Computed values

Compound, Space group, Theory, Spontaneous magnetization [T], DOS spin polarization at EF [%]
PdNi₃Ag₃O₈, "C2/m, monoclinic", r2SCAN+U, 0.053, -53
SrAgF6, R-3m, DFT-r2SCAN, 0.11, 100
Ni5Pt2Cu2, C2/m, DFT-r2SCAN, 0.46, -67
AlZn₃Sc₂, "P6₃/mmc, hexagonal", DFT-r2SCAN, 0.059, 9